DFT results

At the r²SCAN level, monoclinic NaRuO(AsO₄) [C2/c, no. 15] shows an electron effective mass m* of 0.92 m_e.

At the r²SCAN level, monoclinic K₃VO₂S₂ [P2₁/c, no. 14] shows an electron effective mass m* of 3.40 m_e.

According to r²SCAN, Li4Ra3P4 [Immm] has an electron effective mass m* of 0.51 m_e.

According to r²SCAN, tetragonal GaRhMoO₆ [P4₂nm, no. 102] has an electron effective mass m* of 1.40 m_e.

According to r2SCAN+rVV10, orthorhombic Cs₂KAlSb₂ [Ibam, no. 72] has an electron effective mass m* of 0.48 m_e.

According to r²SCAN, cubic ordered Mg₀.₁₂₅Zn₀.₈₇₅Se [F4̄3m, no. 216] has an electron effective mass m* of 0.14 m_e.

At the r²SCAN level, SrGa2As2 [P2/m] shows an electron effective mass m* of 0.16 m_e.

At the r2SCAN+rVV10 level, monoclinic BaAg₆Te₄ [Cm, no. 8] shows an electron effective mass m* of 0.11 m_e.